{"formula": "MgZr3N4", "sg": "I4/mmm", "xc": "DFT (r2SCAN)", "rigidity modulus [GPa]": 173, "Young's modulus E [GPa]": 419}